With r2SCAN, we obtain for a triclinic Sn2Al3Fe3(10-1) slab (space group P-1, #2) a work function of 4.4 eV. With r2SCAN, we obtain for Cu2CdTiSeS3 (space group Cm) a volume of 21 Å³/atom. Calculations on Mg2CdZnS4 (space group I-42m) with DD-r2SCANH with spin-orbit coupling yield an excess of the least direct gap over the band gap by DD-r2SCANH of 0.00 eV. With r2SCAN, we obtain for orthorhombic In7TlAg5 (space group Imm2, #44) a density of 8.83 g/cm³, an energy above competing phases of 34 meV/atom, a cohesive energy of 2.58 eV/atom and a states at Fermi level of 0.31 per eV per atom. With r2SCAN+rVV10, we obtain for orthorhombic Tb2SbSe (space group Pmmn, #59) a bulk modulus of 76 GPa. Calculations on YZn15V16O48 (space group P1) with r2SCAN+U yield a shear modulus of 46 GPa and a Young's modulus of 125 GPa. With r2SCAN, we obtain for hexagonal Cr2LiB6 (space group P6/mmm, #191) a formation energy of -0.4 eV/atom. Calculations on a C15 Mo2Zr(311) slab with r2SCAN yield a surface energy of 2.7 J/m2. Calculations on BaSr7Sn8F48 (space group Fm-3m) with r2SCAN0 yield a magnetic moment of 0.0 μB/atom. With DD-RSH-CAM with spin-orbit coupling, we obtain for rhombohedral BeZn3S4 (space group R3m, #160) a calculated band gap of 4.5 eV. Calculations on tetragonal CrFeTeO6 (space group P42nm, #102) with r2SCAN+rVV10 yield a shear modulus of 104 GPa and a Young's modulus of 269 GPa. Calculations on BaPuO3 (space group Pnma) with r2SCAN (remark: the magnetic order is undecided) yield a magnetic moment of 0.8 μB/atom. Calculations on cubic Fe15Ti16Sc (space group Fm-3m, #225) with r2SCAN yield a shear modulus of 63 GPa and a Young's modulus of 157 GPa. Calculations on a substitutional vanadium impurity at the Sb site in orthorhombic ordered Sb2Se1.5S1.5 (space group Pmc21, #26) with r2SCAN+rVV10, against HSE06's band edges yield a defect's donor level, below the conduction-band bottom of 0.79 eV, a defect's acceptor level, above the valence-band top of 0.94 eV, a defect's deepest level, from the nearer band edge of 0.70 eV, a peak of the defect's emission of 0.37 eV and a defect's classical barrier to capture of 0.08 eV. With r2SCAN+rVV10, we obtain for orthorhombic RuSc3Si3 (space group Pnma, #62) a volume of 17 Å³/atom. With PBEsol, we obtain for rhombohedral Zr5C3N2 (space group R-3m, #166) a volume of 12 Å³/atom.